DFT-HSE06 predicts that S2SbTl (C2/c, no. 15) has a calculated least direct gap of 1.82 eV. As measured, S2SbTl (P-1) has a smallest direct gap of 1.69 eV (300 K, reflectivity).
DFT-r2SCAN gives a (01-15)-oriented NaP2Sn2 surface (R-3m, no. 166) a surface energy of 0.50 J/m².
r2SCAN, from the optical spectrum predicts that Ag3Cl4Cs5 (P-3m1, no. 164) has a plasma energy of the free electrons of 2.90 eV.
DFT-PBEsol predicts that BaSbTe2 (P4/mmm) (wavelength: 633, thickness: 10) has a least plasma energy over polarisations of 5.26 eV, a reflectance at 633 nm of 65 %, a plasmonic quality −ε1/ε2 at 633 nm of 0.74, a lightness L* of 81, a redness a* of 2 and a yellowness b* of 11.
r2SCAN+rVV10 gives Cs2K2P2Zn (R-3m, no. 166) a Debye mean of the sound speeds of 1.80 km/s, a highest sound speed in any direction of 3.68 km/s, a lowest sound speed in any direction of 1.37 km/s, an acoustic impedance of a polycrystal of 8.9 MRayl and a least lattice thermal conductivity at 300 K by Cahill's model of 0.31 W/(m K).
DFT-r2SCAN predicts that β-LiO2Rh has a magnetic moment of 0.00 μB per atom.
DFT-r2SCAN predicts that Rb2Na2BaP2 (R-3m) has a volume of 31.0 Å³ per atom.
DFT-HSE06 predicts that TlRhSe2 (R-3m) has a calculated band gap of 0.00 eV.
r2SCAN+rVV10 gives F6PbZr (P2/c, no. 13) a volume of 13.4 Å³ per atom.
r2SCAN+rVV10, from the Fermi surface predicts that C4Cl4ThY3 (Cm, no. 8) has a mean plasma frequency of 3.57 eV.
DFT-PBEsol gives Al2B4Mg (Immm, no. 71) a calculated band gap of 0.00 eV.
rev-vdW-DF2 gives Bi2BrISr2 (P4mm, no. 99) a magnetic moment of 0.00 μB per atom.